Computed values

Formula & Space group & Case & Method & Mean electron effective mass [electron masses] \\
\hline
CsKBa2Sb2 & P-6m2 & 2 + 2 superlattice & HSEsol & 0.28 \\